[vdW-DF-cx] Co3 Ir1 Ru1 (space group Imm2, No. 44), (010) facet, thickness t = 5.3 Å: density of states within about 0.2 eV of the Fermi energy = 1.988 states/eV per atom, near-E_F spin polarization = -30.39 %, maximum atom-resolved spin moment = 1.610 μ_B
[optB88-vdW] As3 Bi1 Pd4 (space group Imm2, No. 44), (010) facet, thickness t = 6.0 Å (remark: doubtful: it includes the strain energy of another functional's geometry): γ_surf = 1.15 J/m2
[r2SCAN+SOC] C6 Nb3 V2 W1 (space group Pm, No. 6), neutral niobium vacancy defect (Va_{Nb}) (site 3 of 3), supercell of 24 atoms: density of states within about 0.4 eV of the Fermi energy = 0.366 states/eV per atom
[r2SCAN meta-GGA] Br1 H1 K2 O1 (space group P21/m, No. 11), (010) facet, thickness t = 4.2 Å: CBM depth below vacuum = 1.23 eV
[optB86b-vdW] pentaniobium trisilicide (space group Fmmm, No. 69), yttrium incorporated on the niobium sublattice (Y_{Nb}) (site 3 of 3), site fraction 1/20: density of states within about 0.4 eV of the Fermi energy = 0.410 states/eV per atom
[PET-OMAD-S (machine-learned potential)] Mo3 Nb2 (space group P4/mmm, No. 123), (110) facet, thickness t = 9.0 Å: γ_surf = 2.76 J/m2
[optB88-vdW] Hf3P (space group I-4), (100) surface, 10.6 Å film (remark: doubtful: it includes the strain energy of another functional's geometry): γ_surf = 2.14 J/m2
[optPBE-vdW] Co2 Pd1 (space group P-62m, No. 189), neutral palladium vacancy defect (Vac_{Pd}), supercell of 36 atoms: density of states within about 0.4 eV of the Fermi energy = 1.076 states/eV per atom, near-E_F spin polarization = -73.56 %, maximum atom-resolved spin moment = 1.834 μ_B
[DFT-LDA] Cd3 Cl2 O2 (space group P21/c, No. 14), (001) facet, thickness t = 6.0 Å: CBM depth below vacuum = 5.11 eV
[DFT (PBEsol)] Bi1 O3 Sr1, (11-20)-oriented film, ≈12-Å-thick layer with the outermost O substituted by Se, indices in the ordered crystal's lattice basis: CBM depth below vacuum = 5.27 eV
[DFT-LDA] Hf2 Mg2 Ti1 (space group I4/mmm, No. 139), (110) facet, thickness t = 4.2 Å: work function = 3.23 eV
[r2SCAN meta-GGA] Ca1 Cu3 Ge1 O12 Si3 (space group R-3, No. 148): volume per atom = 8.6 A^3/atom
[HSEsol] Al2 C4 Mo3 Ta3 (space group P-3m1, No. 164): density of states within about 0.4 eV of the Fermi energy = 0.365 states/eV per atom
[DFT (PBEsol)] calcium metatantalate (space group C2/m, No. 12), (010) facet, thickness t = 5.7 Å: ionization potential (IP) = 6.38 eV
[DFT (PBEsol)] Ag1 Cu3 O4 (space group Fmmm, No. 69): formation enthalpy = -0.49 eV/atom
[HISS+SOC] Bi1 Cu1 F2 S1 (space group Cmcm, No. 63), (110) facet, thickness t = 7.3 Å: calculated electronic band gap = 3.66 eV